Computed values

MoF6* → MoF5* + F* on Mo(321) precovered with 5.4 Al/nm² (A = 1.11 nm²) was studied in rev-vdW-DF2, where its length of the breaking Mo-F bond in the transition state equals 2.28 Å, its magnitude of the imaginary frequency at the transition state in the rigid-slab approximation equals 196 cm-1, its transition-state net Bader charge of the adsorbate equals -2.48 e and its ZPE(TS) − ZPE(reactant state) equals -0.02 eV.